First-principles data

DFT (r2SCAN) gives SnGeF6 (Fm-3m, cubic) (remark: has imaginary modes) an electronic permittivity of 2.33, a refractive index of 1.53, a birefringence of 0.000, a reflectance below the gap of 0.043, an electronic polarisability of 10.8 Å³ per formula unit and a highest polar longitudinal frequency of 640 cm-1.

DFT (r2SCAN) gives Ga7BN8 (Cm, monoclinic) an electronic permittivity of 5.44, an ionic permittivity of 5.06, a refractive index of 2.33, a birefringence of 0.031, a reflectance below the gap of 0.160 and an electronic polarisability of 24.1 Å³ per formula unit.

hybrid DFT (HSE06) predicts that RbBe2P3O10 (C2/c) has an electronic permittivity of 2.26, a refractive index of 1.50, a birefringence of 0.019, a reflectance below the gap of 0.041 and an electronic polarisability of 15.0 Å³ per formula unit.

hybrid DFT (HSE06) gives SnTaP3O12 (R3c, rhombohedral) an electronic permittivity of 2.74, a refractive index of 1.65, a birefringence of 0.020, a reflectance below the gap of 0.061 and an electronic polarisability of 21.3 Å³ per formula unit.

hybrid DFT (HSE06) gives Tm2CaS4 (Pnma, orthorhombic) an electronic permittivity of 5.33, a refractive index of 2.31, a birefringence of 0.097, a reflectance below the gap of 0.156 and an electronic polarisability of 22.6 Å³ per formula unit.

hybrid DFT (HSE06) predicts that RuAgTeO6 (P-31c, trigonal) has an electronic permittivity of 6.54, a refractive index of 2.56, a birefringence of 0.464, a reflectance below the gap of 0.192 and an electronic polarisability of 18.1 Å³ per formula unit.

hybrid DFT (HSE06) gives Co2La3CaO8 (Cm, monoclinic) an electronic permittivity of 5.54, a refractive index of 2.35, a birefringence of 0.312, a reflectance below the gap of 0.163 and an electronic polarisability of 26.6 Å³ per formula unit.

hybrid DFT (HSE06) gives β-VAg3O4 an electronic permittivity of 4.36, a refractive index of 2.09, a birefringence of 0.010, a reflectance below the gap of 0.124 and an electronic polarisability of 15.3 Å³ per formula unit.